First-principles data

[scalar-relativistic ωB97M-V] hydrogen–iridium neutral-atom pair in isolation, lowest-energy electronic solution found, head-on encounter, energy as E_CM (remark: not checked against measurements): r_min at 300 eV = 0.3732 Å, r_min at 1000 eV = 0.2244 Å, r_min at 3000 eV = 0.1307 Å
[PBE0-D3(BJ) on r2SCAN+rVV10 geometries] a-SiCN:H (21 at.% H, Si46N32C26H28), reaction Si-N + HF → Si-F + H-N of one molecule with one Si-N bond, one representative bond, length 1.79 Å, reacting Si center with 3 N and 1 C neighbors, departing N with 3 Si at 116° and 120° relative to the bond (remark: barely checked against measurements; the glass is a bond-switching model; this glass's gap and easiest reactions may be those of defects; probably about 0.2 eV too low, to judge by coupled cluster on molecules; the attacked bond doesn't fully break; a higher saddle may lie on the way): energy of the transition state with respect to the separated reactants (free molecule and glass) = 0.89 eV, transition-state energy above the molecule's lowest state beside the bond = 1.52 eV
[HSE06 + one-dimensional multiphonon theory] monoclinic ZrO2 (space group P2_1/c, no. 14), Te_O defect, O site with Zr coordination number 3 and average bond distance 2.09 Å, supercell moment 0 μB for charge 0, 1 μB for charge -1 (remark: from an extrapolated curve; near or past the s-wave limit, so it only shows fast capture; such values missed their lab check badly, and real capture can be far faster): direct non-radiative multiphonon capture cross-section for electrons at room temperature, defect initially in charge state 0 = 2.4e-14 cm², direct non-radiative multiphonon capture cross-section for electrons at 150 K, defect initially in charge state 0 = 3.3e-14 cm², direct non-radiative multiphonon capture cross-section for electrons at 450 K, defect initially in charge state 0 = 2.1e-14 cm², electron capture coefficient C_n at room temperature by direct multiphonon capture, initial charge state 0 = 1.6e-07 cm³/s, E_a of the electron capture cross section around 300 K, defect initially in charge state 0 = -0.01 eV
[rev-vdW-DF2] atomic C adsorbed on Al-terminated RuAl(100): smallest bond length between C of the adsorbate and Al of the surface = 2.06 Å, smallest bond length between C of the adsorbate and Ru of the surface = 2.40 Å
[HSE06] amorphous Ga-Zn-O (Ga:Zn = 1:1) (remark: a learned potential made the glass): Ga character of the lowest unoccupied state = 23 %, Zn character of the lowest unoccupied state = 28 %, O character of the lowest unoccupied state = 50 %
[transition-state theory on rev-vdW-DF2//r2SCAN+rVV10] Si(111) terminated with one H per outermost Si atom, etch step (*Si)3SiH + NH3(g) → (*Si)2SiH(NH2) + *SiH (NH3 breaking the Si-Si back bond), surface area of 1.15 nm² per cell (remark: r2SCAN+rVV10 missed its lab check on barriers): log10 of the pseudo-first-order rate constant in s⁻¹ per free site, from the gas at 1 Torr and 25 °C = -24.0, log10 of the pseudo-first-order rate constant in s⁻¹ per free site, from the gas at 1 Torr and 250 °C = -12.7, log10 of the pseudo-first-order rate constant in s⁻¹ per free site, from the gas at 1 Torr and 600 °C = -6.5, log10 of the rate constant (s⁻¹) from the adsorbed state at 25 °C = -17.1
[r2SCAN with HSE06 band edges] zinc-blende GeSi (space group F-43m, no. 216), W_Si defect (remark: a charge may not be stable; a further charge may be stable): maximum stable charge state = 0.00 e, lowest stable charge state = -1 e
[ωB97M-V//PBE0-D3(BJ)] gas-phase reaction Hhfac → CF3C(OH)CHCO + CF3, Hhfac: hexafluoroacetylacetone (enol), hfac: hexafluoroacetylacetonate (remark: not checked against measurements): enthalpy change for the reaction at 298 K = 375.8 kJ mol⁻¹
[LDA] Pbcn-phase Hf0.5Zr0.5O2 with Sc and Ta substituting 12.5% and 12.5% of the cations, respectively, stress-free, Hf12Zr12Sc4Ta4O64 SQS supercell, one configuration (remark: not checked against measurements): smallest pseudocubic lattice constant = 4.884 Å, b_pc (a_pc ≤ b_pc ≤ c_pc) = 5.132 Å, longest pseudocubic axis = 5.616 Å
[ωB97M-V/SMD//B3LYP-D4 with 12 explicit outer waters plus a DLPNO-CCSD(T) correction found without them] aqueous half-reaction [Pd(OH)4(H2O)2] + 2 H⁺ + 2 e⁻ ⇌ [Pd(OH)2(H2O)2] + 2 H2O (remark: the method's mean absolute error on like measurements is 0.09 V): standard reduction potential on the SHE scale = 1.52 V
[r2SCAN+rVV10] monoclinic (P21/c) ZrO2 with Ce on 12.5% of the cation sites, with the dopants filling adjacent cation planes in turn, normal to the polar phase's b axis, stress-free, Zr28Ce4O64 cell (remark: not checked against measurements): ΔE relative to the polar Pca2_1 phase = -6.6 meV per formula unit
[transition-state theory on ωB97M-V//r2SCAN+rVV10] amorphous Al2O3 with 7.2 OH per nm², reaction [C2H3O2]* + AlMe3 → Me* + [C2H3O2]AlMe2* (AlMe3 = trimethylaluminium) at a full inhibitor layer of acetic acid (bound by AcOH + OH* → C2H3O2* + H2O; 5.4 per nm²), 1.11 nm² cell, gas at 10 Pa (remark: not checked against measurements; from a constrained structure, not a true saddle; one patch of a glass that a learned potential made; the reference layer relaxed to a lower form; the slab has a lower form; with estimated vibrations): log10 of the forward rate constant from the adsorbed state (s⁻¹) at 250 °C = -6.6